Calculated properties

According to HSE06 hybrid DFT, the (10-10) surface of FeCo3Pd2 (space group P-3m1) (4.5 Å film) (remark: doubtful: it includes the strain energy of another functional's geometry) has an E_surf of 1.7 J m⁻².
According to HSE06 hybrid DFT, a (10-10)-oriented surface of Zr3MnAl3Si2 (space group P-62m) (t_film = 11.4 Å) has a workfunction of 3.6 eV.